{"compound": "free-standing HfO2 slab (parent phase: monoclinic P21/c, orientation: (-111), cation layers: 6)", "system": "bare, doped with 2 N for O and 1 O vacancy per 44 Å² cell, dopants in the outermost cation layer", "method": "r²SCAN+rVV10", "remark": "not checked against measurements", "mean change in the bond vectors far from the dopants [Å]": 0.00}